{"formula": "HfTiGe2O8", "sg": "I-4m2", "xc": "r²SCAN", "hole eff. mass (ab plane) [m₀]": 1.7, "hole effective mass along [001] [m₀]": 4.1}
{"formula": "SrPtN", "sg": "P4_2/mmc", "xc": "r²SCAN", "ε_2^inter(0.5 eV)": 26, "ε_2^inter(0.75 eV)": 21, "ε_2^inter(1 eV)": 7.5, "ε_2^inter(1.25 eV)": 3.7, "ε_2^inter(1.5 eV)": 2.8, "ε_2^inter(2 eV)": 2.6}
{"formula": "ZrCl", "sg": "P-3m1", "xc": "r2SCAN+rVV10", "average Bader volume of Zr [Å³]": 19.7, "average Bader volume of Cl [Å³]": 24.6}
{"formula": "PdCrTiO6", "sg": "P4_2nm", "xc": "r²SCAN", "n(Pd 4d) per atom summed over filled states": 7.8, "DOS-weighted average of E − E_VBM over occupied Pd 4d states [eV]": -4.38, "n(Cr 3d) per atom summed over filled states": 3.9, "DOS-weighted average of E − E_VBM over occupied Cr 3d states [eV]": -3.26, "n(Ti 3d) per atom summed over filled states": 1.9, "DOS-weighted average of E − E_VBM over occupied Ti 3d states [eV]": -4.18}